According to transition-state theory on ωB97M(2)//PBE0-D3(BJ), the gas-phase reaction Si(tBu)(OMe)3 → SiH(OMe)3 + Me2C=CH2 (remark: not checked against measurements) has a log10 of the high-pressure rate constant in s⁻¹ (200 °C) of -26.0, a log10 of the high-pressure rate constant in s⁻¹ (300 °C) of -19.3 and a log10 of the high-pressure rate constant in s⁻¹ (400 °C) of -14.5.
According to transition-state theory on CCSD(T)//PBE0-D3(BJ), the gas-phase reaction Ti(iPr)4 → TiH(iPr)3 + propene (remark: not checked against measurements; the saddle lies below the separated products) has a log10 of the high-pressure rate constant in s⁻¹ (200 °C) of 0.0, a log10 of the high-pressure rate constant in s⁻¹ (300 °C) of 2.3 and a log10 of the high-pressure rate constant in s⁻¹ (400 °C) of 3.9.
According to transition-state theory on ωB97M-V//PBE0-D3(BJ), the gas-phase reaction BMe2(NMe2) → BHMe2 + MeN=CH2 (remark: not checked against measurements) has a log10 of the high-pressure rate constant in s⁻¹ (200 °C) of -14.5, a log10 of the high-pressure rate constant in s⁻¹ (300 °C) of -9.6 and a log10 of the high-pressure rate constant in s⁻¹ (400 °C) of -6.2.
At the transition-state theory on r2SCAN-D4//PBE0-D3(BJ) level, the gas-phase reaction Si(NEtMe)(OMe)3 → SiH(OMe)3 + MeN=CHMe (remark: not checked against measurements) shows a log10 of the high-pressure rate constant in s⁻¹ (200 °C) of -18.9, a log10 of the high-pressure rate constant in s⁻¹ (300 °C) of -13.3 and a log10 of the high-pressure rate constant in s⁻¹ (400 °C) of -9.3.
At the transition-state theory on ωB97M(2)//PBE0-D3(BJ) level, the gas-phase reaction Mo(NEt2)5 → Mo(NHEt)(NEt2)4 + C2H4 (remark: not checked against measurements) shows a log10 of the high-pressure rate constant in s⁻¹ (200 °C) of -16.7, a log10 of the high-pressure rate constant in s⁻¹ (300 °C) of -11.4 and a log10 of the high-pressure rate constant in s⁻¹ (400 °C) of -7.7.
According to transition-state theory on r2SCAN-D4//PBE0-D3(BJ), the gas-phase reaction SiMe3(NHEt) → SiMe3(NH2) + C2H4 (remark: not checked against measurements) has a log10 of the high-pressure rate constant in s⁻¹ (200 °C) of -17.6, a log10 of the high-pressure rate constant in s⁻¹ (300 °C) of -12.2 and a log10 of the high-pressure rate constant in s⁻¹ (400 °C) of -8.4.
According to transition-state theory on ωB97M(2)//PBE0-D3(BJ), the gas-phase reaction P(OEt)3 → P(OH)(OEt)2 + C2H4 (remark: not checked against measurements) has a log10 of the high-pressure rate constant in s⁻¹ (200 °C) of -14.7, a log10 of the high-pressure rate constant in s⁻¹ (300 °C) of -9.8 and a log10 of the high-pressure rate constant in s⁻¹ (400 °C) of -6.3.
At the transition-state theory on ωB97M(2)//PBE0-D3(BJ) level, the gas-phase reaction ZnH(OiPr) → ZnH2 + Me2CO (remark: not checked against measurements) shows a log10 of the high-pressure rate constant in s⁻¹ (200 °C) of -1.9, a log10 of the high-pressure rate constant in s⁻¹ (300 °C) of 0.8 and a log10 of the high-pressure rate constant in s⁻¹ (400 °C) of 2.7.